{"formula": "one F atom replacing one O atom in amorphous Ga-Zn oxide (Ga:Zn atomic ratio 2:1)", "case": "for EF at the conduction band minimum and ½F2 and ½O2 reservoirs, at the oxygen site formerly bound to gallium at 1.84 and 1.88 Å and zinc at 1.96 Å", "xc": "r²SCAN", "remark": "a learned potential made the glass; not checked against measurements; one site in one model; includes a lasting rearrangement of the glass", "energy of formation for charge state +1 [eV]": -0.72}
{"formula": "oxygen vacancy near the a-ZrO2/a-Al2O3 interface", "case": "0.9 Å into the amorphous Al2O3 from interface 1, total charge +2, reaction: H in the O vacancy + H on a nearby anion → the vacancy + H2", "xc": "HSE06 + transition-state theory with a kT/h prefactor", "remark": "one path at one site in one model; an end point may not be fully relaxed; may include a change elsewhere in the stack; not checked against measurements", "common logarithm of the forward rate coefficient in s⁻¹, with zero-point correction, at 125 °C": 4.6, "common logarithm of the forward rate coefficient in s⁻¹, with zero-point correction, at 400 °C": 8.2}